Calculated properties

transition-state theory on optB88-vdW//r²SCAN+rVV10 predicts that the reaction [C5H14NSi]* + HfCp(NMe2)3 → NMe2* + [C5H14NSi]Hf(C5H5)(NMe2)2* (HfCp(NMe2)3 = (cyclopentadienyl)tris(dimethylamido)hafnium) at a full inhibitor layer of (dimethylamino)trimethylsilane (bound by SiMe3(NMe2) → SiC5H14N* + ½ H2; 2.0 per nm²) on bare W(110) (1.48 nm² cell, gas at 10 Pa) (remark: not checked against measurements; from a constrained structure, not a true saddle; with estimated vibrations) has a log10 of the rate constant of the reaction from the adsorbed state in s⁻¹ (250 °C) of -20.3.